DFT (r2SCAN) run on BiPt4P6 [C2/c, No. 15] finished: density ρ = 10.33 g cm⁻³, formation energy with respect to competing phases = 32 meV per atom, energy of cohesion = 4.79 eV per atom, N(E_F) = 0.22 per eV per atom
DFT (r2SCAN) run on rorisite (CaClF) [P4/nmm] finished: theoretical bandgap energy = 6.3 eV
VASP (PBE, half hole) run on H2N–Si–Si–NH2 surface dimer finished: left-atom Si 2p core level shift = 0.69 eV, Si 2p chemical shift for the right-hand atom = 0.63 eV
r²SCAN+rVV10 run on ordered W0.25Mo0.75Se2 [P63/mmc, No. 194], neutral Va_Se center, under selenium-rich conditions finished: defect formation enthalpy ΔH_f = 3.0 eV
r²SCAN+rVV10 run on Rb2TeF6 [Fm-3m] finished: density ρ = 4.12 g cm⁻³, formation energy with respect to competing phases = 89 meV per atom, energy of cohesion = 3.65 eV per atom
r²SCAN+rVV10 run on Th2H3N3 [Cm, No. 8] finished: enthalpy of formation = -1.2 eV per atom
VASP (PBEsol with hybrid band edges) run on crystal of silicon grown at 720 °C with boron impurities at a density of 10^17.5 cm⁻³ finished: log₁₀(p/cm⁻³) = 17.47, solid solubility as log10(atoms/cm³) = 18.83, thermodynamic supersaturation = -0.395 eV
DFT (r2SCAN) run on Be12Hf5Ba2(0001) surface [R-3m, No. 166] finished: vacuum work function = 2.6 eV
DFT (r2SCAN) run on YZnAs2 [P4/nmm] finished: average volume per atom = 20 Å3/atom
DFT-PBE run on NbHgS2 [P-6m2, No. 187] finished: magnetic moment = 0.0 Bohr magnetons per atom
DFT (r2SCAN) run on ZnCuS2(2 0 1) surface [P-4m2, No. 115] finished: surface formation energy = 0.6 J m-2
Our DFT code (r²SCAN) run on GaSb, doped with 10^19.6 cm⁻³ Zn, grown at 600 °C with anion share 0.5 (remark: in holes, at the solubility limit) finished: common logarithm of the doping limit per cubic centimetre = 20.66
DFT-PBE run on LaIr [Fm-3m] finished: average volume per atom = 26 Å3/atom
Our DFT code (LDA) run on CN adsorbed on the Si-terminated 3C-SiC(111) surface (remark: counted from the hydrogen-terminated face) finished: surface stress change = -2.30 N/m
DFT (r2SCAN) run on TiPt2H [I-4m2] finished: enthalpy of formation = -0.5 eV per atom
r²SCAN+rVV10 run on PtBaRaK [P3m1, No. 156] finished: average volume per atom = 53 Å3/atom
DFT (r2SCAN) run on Sc3IrGa3Ge2 [P-62m] finished: theoretical bandgap energy = 0.0 eV
DFT (r2SCAN) run on Ga2Zr [Cmmm, No. 65], H_i center finished: H binding energy (one added atom) = -0.31 eV, relaxation volume of one H interstitial = 3.2 Å3, change in total cell magnetisation on addition of one hydrogen atom = 0.00 Bohr magnetons
DFT (r2SCAN) run on Y3InO6 [R3], no spin finished: density ρ = 5.47 g cm⁻³, energy of cohesion = 6.52 eV per atom
r²SCAN, against HSE06's band edges run on chalcopyrite lithium aluminum telluride, Sb_Te center finished: donor ionisation energy (E_C − E_D) = 2.52 eV, dopant acceptor ionisation energy (E_a − E_v) = 1.31 eV, distance of the deepest charge transition level from the closer band edge = 1.31 eV
DFT (r2SCAN) run on AgLuS2 [I41md] finished: magnetic moment = 0.0 Bohr magnetons per atom
DFT (r2SCAN) run on Gd2CeO4Cl [I-4m2, No. 119] finished: density ρ = 6.10 g cm⁻³, energy of cohesion = 6.58 eV per atom, N(E_F) = 0.245 per eV per atom
B3LYP-D3(BJ) saddle energies with OrbMol vibrations in Eyring rates run on HF/trifluoroacetic acid at 200 °C and 5000 Pa (remark: the pressure is the additive's, beside 1,000 Pa of HF) finished: helper-mediated fraction of the overall rate on nitride = 0.99, base-10 logarithm of the etch rate of the nitride in nm/min = -0.99, base-10 logarithm of the selectivity for nitride = 5.85
hybrid DFT (HSE06) run on AuAgI2 [Ibam, No. 72] finished: theoretical bandgap energy = 2.5 eV